crystal, symmetry, system, method, magnetic moment [μB/atom]
AlCo2Mo, No. 225, spins up-up-down-down, DFT-LDA, 0.00
MoBr4, C2/m, -, HISS, 0.20
VInCsCl6, No. 149, spins 90° spiral, DFT-LDA, 0.00
BiPd5Mn, No. 123, spins parallel, GAM, 0.67
CrZr3Se8, No. 164, -, DFT-LDA, 0.20
VSn3Se8, P-3m1, -, r2SCAN+rVV10, 0.10
MnCdS2, No. 8, -1% biaxial strain in the (100) plane, DFT-LDA, 0.00
MnCo, No. 156, -2.4% biaxial strain in the (10-10) plane, DFT-LDA, 0.22